Simulation summary

formula; space group; method; net magnetic moment μ [μB per atom]
RhNi3Cu4; I4/mmm; DFT-LDA; 0.14